{"formula": "wurtzite GaN", "sg": "P63mc", "case": "Be on Ga's site next to a vacancy of N, charge 0, atom: Be with 3 N at 1.70 Å, part of the defect", "xc": "r²SCAN ΔSCF", "remark": "such values missed their lab check, which had only other elements; functionals differ on Be's initial-state shifts", "Be 1s initial-state CLS vs. Be_Ga (q = -1) [eV]": 0.47, "final-state relaxation contribution to the Be 1s BE shift (reference: Be on the Ga sublattice at charge -1) [eV]": 0.23}